First-principles data

HSE06 predicts that cubic Sr2Si (space group Fm-3m) has a theoretical least direct gap of 0.77 eV. Boltzmann equation in r2SCAN, with Hg's mass set to 24.3 gives MgHgSi2P4 (space group I-4, no. 82) (temperature: 300, grain: 20, mass of: Hg, mass: 24.3) a mean lattice thermal conductivity at 300 K by the Boltzmann equation in r2SCAN, with one element's mass changed of 16.58 W/(m K), a lattice thermal conductivity in its best direction at 300 K by the Boltzmann equation in r2SCAN, with one element's mass changed of 17.09 W/(m K), a lattice thermal conductivity in its worst direction at 300 K by the Boltzmann equation in r2SCAN, with one element's mass changed of 16.33 W/(m K), a ratio of the best direction's lattice thermal conductivity to the worst's at 300 K by the Boltzmann equation in r2SCAN, with one element's mass changed of 1.05, a mean lattice thermal conductivity with one isotope of each element at 300 K by the Boltzmann equation in r2SCAN, with one element's mass changed of 16.71 W/(m K) and a mean width of the phonons, as a share of their frequency, at 300 K by the Boltzmann equation in r2SCAN, with one element's mass changed of 0.87 %. G0W0 from r2SCAN predicts that Au2GeO3 (space group P212121, no. 19) has a complexity factor of the electrons by G0W0 of 1.9, an electron mass by G0W0, in the lightest direction of 0.72 mₑ, an assured complexity factor of the electrons by G0W0 of 1.9 and an assured density-of-states mass of the electrons by G0W0 of 1.82 mₑ. r2SCAN+rVV10 predicts that Cu2SiS3(100) surface (space group Cmc21, no. 36) has an ionization potential of 5.29 eV. r2SCAN gives NaAlSi2N4(102) surface (space group I-4, no. 82) a surface energy of 1.82 J/m². r2SCAN predicts that Ag2Ga2SeS3 (space group C2, no. 5) has a density of 4.94 g/cm³, an energy above competing phases of 3 meV/atom and a cohesive energy of 3.45 eV/atom. r2SCAN+rVV10 predicts that KGe3As3 (space group Pnma, no. 62) (temperature: 30) has a lattice thermal conductivity in its best direction at 30 K by the Boltzmann equation in r2SCAN of 92.89 W/(m K), a mean lattice thermal conductivity with one isotope of each element at 30 K by the Boltzmann equation in r2SCAN of 51.62 W/(m K), a share of the heat-carrying phonons' scattering that is by four-phonon collisions at 30 K by the Boltzmann equation in r2SCAN of 0.4 %, a free path beyond which half of the heat is carried at 30 K by the Boltzmann equation in r2SCAN of 1248.1 nm, a lattice thermal conductivity along a at 30 K by the Boltzmann equation in r2SCAN of 24.93 W/(m K) and a lattice thermal conductivity along b at 30 K by the Boltzmann equation in r2SCAN of 92.89 W/(m K). r2SCAN+rVV10, from the optical spectrum gives dihafnium selenide (Hf2Se) (space group P63/mmc, no. 194) a plasma energy of the free electrons of 2.29 eV. r2SCAN gives Ni21Ge2B6 (space group Fm-3m, no. 225) a net moment of 0.05 μB per atom. HSE06 gives CeZr2GeO8 (space group I-42m, no. 121) a theoretical band gap of 3.54 eV. derived from AMSET without the carriers' screening of phonons (r2SCAN's bands fitted to HSE06's, with spin-orbit coupling), and from the phonons' Boltzmann equation (r2SCAN) predicts that chalcopyrite LiInSe2 (space group I-42d) has a peak figure of merit with holes at 600 K for the lattice scaled from 300 K of 0.133. r2SCAN, from the Fermi surface gives BaNb5O8 (space group P4/m) a mean plasma frequency of 2.32 eV. r2SCAN predicts that AcPt3 (space group P63/mmc) has a volume of 20.1 Å³ per atom. HSE06 gives BEL (La2Be2O5) (space group C2/c, no. 15) a theoretical band gap of 5.67 eV. r2SCAN+rVV10 gives Ta2S3 (space group P21/m, no. 11) a density of 8.67 g/cm³, an energy above competing phases of 59 meV/atom, a cohesive energy of 6.36 eV/atom and a states at Fermi level of 0.45 per eV per atom. r2SCAN+rVV10 gives cadmium phosphorus triselenide (Cd2P2Se6) (space group R-3, no. 148) a shear modulus of 16 GPa and a Young's modulus of 41 GPa. r2SCAN predicts that Ti3SnN2 (space group P63/mmc, no. 194) has a bulk modulus of 183 GPa. r2SCAN predicts that Cu4BiP10 (space group R3m) has a bulk modulus of 87 GPa. r2SCAN+rVV10 predicts that the (10-1) surface of β-ZnP2 (space group P21/c) has a surface energy of 0.92 J/m². r2SCAN predicts that magnesium orthogermanate (Mg2GeO4) (space group P-3m1, no. 164) has a net moment of 0.00 μB per atom. r2SCAN+rVV10 predicts that MgV8O20(001) surface (space group P-1, no. 2) has a surface energy of 0.38 J/m². r2SCAN predicts that W5Si3-type pentavanadium trisilicide has a shear modulus of 130 GPa and a Young's modulus of 323 GPa. Experiment gives V5Si3 (I4/mcm) a shear modulus of 101 GPa and a Young's modulus of 257 GPa (D8m). r2SCAN+rVV10 gives BiSb2Se4(001) surface (space group Cmcm, no. 63) a surface energy of 0.27 J/m². HSE06 predicts that actinium sesquisulfide (Ac2S3) (space group R-3c, no. 167) has a theoretical least direct gap of 4.05 eV. r2SCAN predicts that CaLaNi2 (space group Amm2, no. 38) has a net moment of 0.00 μB per atom. HSE06 predicts that CaSeO3 (space group P21/c) has a theoretical least direct gap of 6.07 eV and a theoretical band gap with spin-orbit coupling of 5.82 eV. PBEsol, with HSE06's band energies gives GeS2 (space group P42/nmc) an acoustic phonons' share of the holes' resistance, to the nearest 5% of 5 %, a momentum relaxation time of holes of 6 fs, a hole mobility along c, where the crystal is tetragonal, trigonal or hexagonal of 0.0 cm²/(V s), a hole mobility from full matrix elements, along the best axis of 16 cm²/(V s), a size of the Seebeck coefficient with 10¹⁸ holes per cm³, by that model of 650 μV/K and a holes' density-of-states mass on HSE06's bands of 6.63 mₑ. r2SCAN gives La6OsO12 (space group R-3, no. 148) an energy of formation of -3.21 eV per atom. r2SCAN gives tetragonal barium dioxide an electronic permittivity of 3.36, a lowest optical vibration of 169 cm⁻¹ and a highest vibration at Γ, with the longitudinal shift of 908 cm⁻¹. r2SCAN predicts that the (01-1) surface of Hg8Pb3 (space group P-1) has a surface energy of 0.31 J/m². r2SCAN0, of the electrons alone, at long wavelengths predicts that Al9Si2O16(BO3) (space group Pmn21, no. 31) has a refractive index of 1.595 and a birefringence of 0.019. r2SCAN gives Pb2HfZrO6 (space group Cm, no. 8) a net moment of 0.00 μB per atom.